Calculated properties

Crystal & Symmetry & Case & Functional & Remark & Transition level above valence band (-1/-2) [eV] & Transition level below conduction band (-1/-2) [eV] \\
\hline
InSiTe & R-3m & Si vacancy & r²SCAN+rVV10 with HSE06 band edges & further charges may be stable & 0.38 & 0.52 \\